Simulation summary

Q: What does PBEsol+D3(BJ) give for ordered Mg0.75Zn0.25O (#221)?
A: The average volume per atom is 9 Å³/atom.

Q: What does PET-MAD-S 1.6 (machine-learned potential) give for a freestanding sheet of ordered Sn0.5Ge0.5Sb2Se4 (#12) (1 monolayer) (remark: doubtful: it includes the strain energy of another functional's geometry)?
A: The enthalpy of formation is -0.2 eV per atom.

Task: estimate the r2SCAN+rVV10 result for wurtzite ZnS(11-20) surface (#186) (film 3.8 angstroms in thickness).
Answer: surface formation energy 0.5 J/m²

Q: What does MACE-MPA-0 (machine-learned potential) give for As substituting for Se in PtSeTe (P3m1) (1 in 9) (remark: doubtful: it includes the strain energy of another functional's geometry)?
A: The substitutional energy is 0.2 eV.

Q: What does r2SCAN+SOC give for ThRh2Si2(100) surface (#139) (film 6.1 angstroms in thickness)?
A: The work function φ is 4.1 eV.

Task: estimate the GGA-PBEsol result for the V_As[0] defect (site 1 of 7) in In3Ga4As7 (#8) (supercell of 42 atoms) (remark: doubtful: the moment doesn't fit the electron count, so bands are partly filled on this k-mesh).
Answer: net spin magnetic moment per cell 0.553 μB and largest single-site spin moment (m_max) 0.103 μB

Q: What does r²SCAN give for S substituting for P in MoP (P3m1) (1 in 18)?
A: The density of states within about 0.4 eV of the Fermi energy is 0.358 states/eV per atom.

Q: What does GGA-PBEsol give for Zr12MnNiTe4 (#189)?
A: The density of states within about 0.4 eV of the Fermi energy is 0.803 states/eV per atom.

Task: estimate the MACE-MPA-0 (machine-learned potential) result for the Si_Ni[0] defect in fluorite-type NiSi2 (in the nickel-rich limit, using a cell of 24 atoms).
Answer: formation energy E_f 3.5 eV

Q: What does PBE+D3(BJ) give for ordered Ga0.6Al0.4P0.2As0.8(11-20) surface (#160) (film 4.0 angstroms in thickness)?
A: The CBM depth below vacuum is 3.5 eV.

Task: estimate the GGA-PBEsol result for SrCl2(010) surface (#58) (film 16.6 angstroms in thickness).
Answer: E_vac − E_VBM 7.5 eV

Task: estimate the r2SCAN+D4 result for ordered In0.5Ga0.5Se (#164).
Answer: conduction-band effective mass 0.12 m_e

Task: estimate the GGA-PBE result for the (11-20) surface of Al3P2As (P3m1) (5.9 Å film) (remark: doubtful: it includes the strain energy of another functional's geometry).
Answer: surface formation energy 0.9 J/m²

Q: What does GGA-PBEsol give for Ge6SiC(11-20) surface (#156) (film 9.5 angstroms in thickness)?
A: The average nearest-neighbor distance is 2.241 Å, the slab thickness between the outermost nuclei is 8.805 Å and the smallest interatomic separation is 1.878 Å.

Task: estimate the GGA-PBEsol result for the (110) surface of 3C-SiC (F-43m) (7.7 Å film, hydrogen-capped).
Answer: CBM depth below vacuum 3.2 eV

Q: What does GGA-PBE give for L10 NiFe(101) surface (film 8.2 angstroms in thickness)?
A: The magnetization M is 1.7 μB/atom.